Simulation summary

La3Te2S (#164) by r2SCAN+rVV10 -> worst-axis ρ_0λ 20.7 ×10⁻¹⁶ Ω m²
CuAl3 (P42/n) by r2SCAN -> worst-axis ρ_0λ 15.0 ×10⁻¹⁶ Ω m²